Calculated properties

formula, symmetry, method, result
tetragonal SrFeSn3, No. 107, r2SCAN meta-GGA, mean Bader charge (Sr) 1.39 e; mean Bader charge (Fe) -0.16 e; mean Bader charge (Sn) -0.41 e
trigonal Ba3Au4Zn2Al2, No. 164, r2SCAN meta-GGA, plasma frequency 3.72 eV; rms Fermi velocity 5.28 ×10⁵ m/s; resistivity times mean free path 21.7 ×10⁻¹⁶ Ω m²; lowest plasma frequency 2.39 eV; highest plasma frequency 4.24 eV; resistivity times mean free path along best axis 17.6 ×10⁻¹⁶ Ω m²
Cd2CoBr6, P-31m, r2SCAN+U+rVV10, mean electron effective mass 2.60 m_e
orthorhombic YPdPtAu, No. 47, r2SCAN meta-GGA, elastic constant (C11) 213 GPa; elastic constant (C12) 126 GPa; elastic constant (C13) 124 GPa; elastic constant (C22) 205 GPa; elastic constant (C23) 119 GPa; elastic constant (C33) 208 GPa
monoclinic ordered K0.5Na0.5ScCl4, No. 10, r2SCAN+rVV10 shifted to the HSE06 gap, refractive index at long wavelengths 1.74; electronic permittivity 3.03; refractive index at 589 nm 1.77; birefringence at long wavelengths 0.105; birefringence at 589 nm 0.120; Abbe number 30
B-type Sc2O3, No. 12, r2SCAN meta-GGA, elastic constant (C46) 14.4 GPa
triclinic C32H16Cl2N8Sn, No. 2, HSE06 hybrid DFT, theoretical least direct gap 1.34 eV; theoretical band gap with spin-orbit coupling 1.30 eV; theoretical least direct gap with spin-orbit coupling 1.34 eV
orthorhombic Y4PdPt3, No. 25, r2SCAN meta-GGA, states at Fermi level with spin-orbit coupling 0.67 per eV per atom
tetragonal NbV5Ru4, No. 123, r2SCAN meta-GGA, states at the Fermi level per eV per atom of its element (Nb 4d) 0.47; states at the Fermi level per eV per atom of its element (V 3d) 1.08; states at the Fermi level per eV per atom of its element (Ru 4d) 0.52
trigonal Y3Bi2Sb, No. 164, r2SCAN+rVV10, states at the Fermi level per eV per atom of its element (Y 4d) 0.14; states at the Fermi level per eV per atom of its element (Bi 6s) 0.00; states at the Fermi level per eV per atom of its element (Bi 6p) 0.088; states at the Fermi level per eV per atom of its element (Sb 5s) 0.00; states at the Fermi level per eV per atom of its element (Sb 5p) 0.070
ZrRuRhSn, F-43m, r2SCAN meta-GGA, mean spins with what they induce (Ru) 0.52 μB; mean spins with what they induce (Rh) 0.48 μB
tetragonal Pd8Te, No. 139, r2SCAN meta-GGA, states at the Fermi level per eV per atom of its element (Pd 4d) 0.98; states at the Fermi level per eV per atom of its element (Te 5s) 0.13; states at the Fermi level per eV per atom of its element (Te 5p) 0.31
Th3P4-type U3As4, -, r2SCAN meta-GGA, "sizes of spin moments (with spin-orbit coupling, U) 1.87 μB; sizes of spin moments (with spin-orbit coupling, As) 0.15 μB; net spin moment (with spin-orbit coupling) 5.68 μB per formula unit"
orthorhombic YFe2AlC, No. 63, r2SCAN meta-GGA, plasma frequency 2.48 eV; rms Fermi velocity 3.30 ×10⁵ m/s; resistivity times mean free path 29.2 ×10⁻¹⁶ Ω m²; lowest plasma frequency 1.43 eV; highest plasma frequency 3.00 eV; resistivity times mean free path along best axis 21.0 ×10⁻¹⁶ Ω m²
rhombohedral LiMn2Cr3O8, No. 160, r2SCAN+U, mean Bader basin volume (Li) 3.2 Å³; mean Bader basin volume (Mn) 9.3 Å³; mean Bader basin volume (Cr) 7.7 Å³; mean Bader basin volume (O) 12.5 Å³
rhombohedral Ba2AuAl, No. 160, r2SCAN+rVV10, colour CIELAB (L*) 80; colour CIELAB (a*) -1; colour CIELAB (b*) 8; colour CIELAB (C*) 8
monoclinic CrPaCl6, No. 12, r2SCAN+U+rVV10, mean electron effective mass 3.00 m_e
monoclinic CsRbPuO3, No. 15, r2SCAN meta-GGA, nearest neighbours (Pu–O) 2.06 Å; nearest neighbours (Cs–O) 2.84 Å; nearest neighbours (Rb–O) 3.08 Å
MgRh3O6, P2/m, r2SCAN meta-GGA, resistivity times mean free path along worst axis 45.9 ×10⁻¹⁶ Ω m²; spin polarisation of current -7 %
tetragonal Ba2Au3GaAl4, No. 115, r2SCAN meta-GGA, interband ε2 (0.5 eV) 63; interband ε2 (0.75 eV) 39; interband ε2 (1 eV) 30; interband ε2 (1.25 eV) 23; interband ε2 (1.5 eV) 29; interband ε2 (2 eV) 16
monoclinic CuTe2Se2, No. 15, r2SCAN+rVV10, states at the Fermi level per eV per atom of its element (Cu 3d) 0.24; states at the Fermi level per eV per atom of its element (Te 5s) 0.032; states at the Fermi level per eV per atom of its element (Te 5p) 0.36; states at the Fermi level per eV per atom of its element (Se 4p) 0.40
orthorhombic YGeBi, No. 63, r2SCAN+rVV10, field gradient Vzz (Bi) -65.6 ×10²¹ V/m²; field gradient's asymmetry (Bi) 0.17; quadrupole coupling size (Bi) 669 MHz; highest NQR line (Bi) 111 MHz
monoclinic (NH4)2Pd(C2O4)2·2H2O, No. 14, r2SCAN+rVV10 shifted to the HSE06 gap, onset of direct absorption at 1 per μm 4.74 eV; theoretical onset above band gap 0.38 eV; onset of direct absorption at 10 per μm 4.96 eV; direct absorption at 589 nm 0.00 per μm; efficiency of an ideal solar cell 0.5 μm thick by direct absorption 0.0 %
orthorhombic Mg6Pd5Bi, No. 71, r2SCAN meta-GGA, mean Bader charge (Mg) 1.58 e; mean Bader charge (Pd) -1.66 e; mean Bader charge (Bi) -1.15 e
tetragonal Ca2MgCu4Si3, No. 115, r2SCAN meta-GGA, permittivity at 633 nm (ε1) -6.5; permittivity at 633 nm (ε2) 9.7
tetragonal MnZrTaO6, No. 102, r2SCAN+U, volume 11.8 Å³/atom
orthorhombic Cu4ZnSi, No. 63, r2SCAN meta-GGA, plasma frequency 6.72 eV; rms Fermi velocity 8.22 ×10⁵ m/s; resistivity times mean free path 9.65 ×10⁻¹⁶ Ω m²; lowest plasma frequency 5.69 eV; highest plasma frequency 7.36 eV; resistivity times mean free path along best axis 8.29 ×10⁻¹⁶ Ω m²
La5Ge2Sb, I4/mcm, r2SCAN meta-GGA, states at the Fermi level per eV per atom of its element (La 5d) 0.96; states at the Fermi level per eV per atom of its element (La 4f) 0.087; states at the Fermi level per eV per atom of its element (Ge 4s) 0.014; states at the Fermi level per eV per atom of its element (Ge 4p) 0.21; states at the Fermi level per eV per atom of its element (Sb 5s) 0.008; states at the Fermi level per eV per atom of its element (Sb 5p) 0.072
hexagonal Sc3Ru3Ge2Si, No. 189, r2SCAN meta-GGA, wavelength (dip in reflectance) 520 nm; reflectance (dip in reflectance) 47 %
SrMgAu2Si, I-4m2, r2SCAN meta-GGA, states at the Fermi level 0.41 per eV per atom
AgCo2F12, P-1, r2SCAN+U+rVV10, elastic constant (C44) 20.8 GPa; elastic constant (C55) 23.4 GPa; elastic constant (C66) 17.0 GPa; elastic constant (C14) -3.6 GPa; elastic constant (C15) 0.9 GPa; elastic constant (C16) -1.6 GPa
monoclinic Mg8Pt2Ag, No. 12, r2SCAN meta-GGA, plasma frequency 5.44 eV; rms Fermi velocity 8.29 ×10⁵ m/s; resistivity times mean free path 14.5 ×10⁻¹⁶ Ω m²; lowest plasma frequency 4.64 eV; highest plasma frequency 5.82 eV; resistivity times mean free path along best axis 12.9 ×10⁻¹⁶ Ω m²